Calculated properties

TaMnO2F4 (#123), 2:2 superlattice / PBEsol+DMFT (remark: not the ground state) / maximum PM-phase persistent d-shell moment: 3.863 μB / largest instantaneous d-electron local moment: 3.941 μB